Calculated properties

With MACE-MPA-0 (machine-learned potential), we obtain for Pb2ZrSnO6 (Amm2, orthorhombic) ((001) biaxial strain, ε = -2%) a cell volume per atom of 14.6 Å³ per atom.